Computed values

crystal  space group  functional  result
TlCeSn2Br8  P2/m  r2SCAN+U  magnetic moment 0.08 μ_B/atom
LiBi  P4/mmm  r2SCAN  stiffness matrix element C11 82.6 GPa; stiffness matrix element C12 28.4 GPa; stiffness matrix element C13 21.2 GPa; stiffness matrix element C33 47.3 GPa; stiffness matrix element C44 6.2 GPa; stiffness matrix element C66 5.2 GPa
Y2RuIr3Ge4  P-4m2  r2SCAN  calculated Eg (with SOC) 0.00 eV
La12Si6Bi  Im-3  r2SCAN  mean Bader charge on lanthanum atoms 0.94 e; mean Bader charge on silicon atoms -1.51 e; mean Bader charge on bismuth atoms -1.87 e
Pd5AuP2  Immm  r2SCAN  width of the hyperbolic frequency range 0.00 eV; mean imaginary dielectric constant ε₂ due to interband transitions at wavelengths of 800 to 2500 nm 41
LiPuO2(PO4)  P-1  r2SCAN shifted to the HSE06 gap  direct absorption onset at α = 1 μm⁻¹ 3.26 eV; calculated absorption edge offset above Eg 0.10 eV; direct absorption onset at α = 10 μm⁻¹ 3.87 eV; optical absorption coefficient for vertical transitions at a wavelength of 589 nm 0.00 per μm; ideal solar conversion efficiency of a 0.5 micron thick PV cell without phonon-assisted absorption 2.3 %
BiTeAt  P3m1  r2SCAN+rVV10  mean Bi Bader volume 27.3 Å^3; mean Te Bader volume 43.0 Å^3; mean At Bader volume 47.9 Å^3
LaMn6Sn4Ge2  P6/mmm  r2SCAN  per-atom electron population of the occupied La(5d) states 2.6; DOS-weighted average of E − EF over occupied La 5d states -2.80 eV; per-atom electron population of the occupied La(4f) states 0.2; DOS-weighted average of E − EF over occupied La 4f states -1.85 eV; per-atom electron population of the occupied Mn(3d) states 5.6; DOS-weighted average of E − EF over occupied Mn 3d states -3.13 eV
HgTaS2  R-3m  r2SCAN+rVV10  unscreened free-electron (Drude) plasma energy 3.99 eV; lowest bare plasma energy over all polarisations 2.12 eV; lowest plasmon frequency 18.76 eV; Q_LSP (−ε′/ε″) at 633 nm 0.09; fraction of incident sunlight absorbed by an opaque specimen 57 %; visible transmittance T_vis at a film thickness of 10 nm 43 %
La2Y2Ag  I4/mmm  r2SCAN  heat of formation -0.12 eV atom⁻¹
Ca3LaAu2  Pmc21  r2SCAN  stiffness matrix element C44 13.3 GPa; stiffness matrix element C55 19.7 GPa; stiffness matrix element C66 21.1 GPa
ordered TiPdCuIn0.5Al0.5  P-4m2  r2SCAN  plasma energy ħω_p 3.13 eV; Fermi-surface rms average of vF 3.40 ×10⁵ m/s; ρ·λ 18.4 ×10⁻¹⁶ Ω m²; lowest Drude plasma frequency 2.92 eV; plasma frequency along the direction where it is highest 3.24 eV; ρ0λ along the best axis 17.5 ×10⁻¹⁶ Ω m²
CaPaNb2O8  I-4  HSE06  calculated energy band gap 2.00 eV
Y3IrZn3  C2/m  r2SCAN  atomic volume 21.8 A^3/atom
ScTiFe4  F-43m  r2SCAN  stiffness matrix element C11 223 GPa; stiffness matrix element C12 87.3 GPa; stiffness matrix element C44 93.1 GPa
Gd3ScO6  R-3  r2SCAN  band gap pressure coefficient 22.2 meV/GPa; calculated V(dE_g/dV) -3.32 eV; calculated direct-gap volume deformation potential aV -3.68 eV; d ln M/d ln V 0.02; inverse volume compressibility 149 GPa